First-principles data

MgZn5S4Se2 in P3m1, no. 156, 3 GPa; GGA-PBEsol; hole mass (harmonic mean over directions) 0.395 m_e
CoNiGa2 in Pm, no. 6; PET-OMat-S (machine-learned potential); volume 12.7 Å³ per atom
HfSiC2 in P6_3mc, no. 186; GGA-PBEsol; mean electron mass 0.31 electron masses
RbLiCoSe2 in I-4m2, on the lattice of RbLiCdSe2; PBEsol+SOC; net moment 0.60 μB per atom
CdSc2Zr in P4/mmm, no. 123, +0.75% (001) biaxial strain; r²SCAN; lattice constant a 3.323 Å; lattice constant c 8.350 Å; density 5.287 g/cm³; mean distance to the nearest neighbour 3.118 Å; shortest distance from Zr to its first shell of neighbours 3.195 Å; longest distance from Zr to its first shell of neighbours 3.323 Å
InGeP in R3m, no. 160; r²SCAN (remark: doubtful); volume 23.1 Å³ per atom
Cu2CoSe3 in Pmmn, no. 59; GGA-PBEsol; density of states within about 0.4 eV of the Fermi level 0.689 states/eV per atom
SnGe3Se4 in R-3m; r²SCAN; volume 23.4 Å³ per atom
HfSiO4 in Cmmm; GW (G₀W₀@PBEsol); theoretical band gap 3.85 eV [experiment: HfSiO4 (amorphous): band gap = 6.0 eV]
MgLa2Co2 in Cmmm, no. 65, under uniaxial strain of +1.2% in the [001] direction; BEEF-vdW; net moment 0.30 μB per atom
chromium titanium aluminium carbide (TiCr2AlC2) in P6_3/mmc, no. 194; r²SCAN; net moment 0.47 μB per atom
TiB12 in Fm-3m; r²SCAN; density of states within about 0.4 eV of the Fermi level 0.139 states/eV per atom; shear modulus (Hill average) 191.7 GPa; Young's modulus (Hill average) 450.3 GPa; elastic constant C11 394.0 GPa; elastic constant C12 148.8 GPa; elastic constant C44 258.7 GPa
VMo2Se4Te2 in P3m1, no. 156, keeping the NbMo2Se4Te2 lattice; HSE; largest spin moment on one atom 1.375 μB
In3AlNAs3 in P3m1, no. 156, +1.2% (0001) biaxial strain; GFN1-xTB (tight binding); volume 23.0 Å³ per atom
Cd2ZnS2Se in Cmc21; r²SCAN; energy of formation -0.83 eV per atom
SrMoWS6 in C2/c, no. 15; GGA-PBEsol (remark: doubtful); hole mass (harmonic mean over directions) 1.089 m_e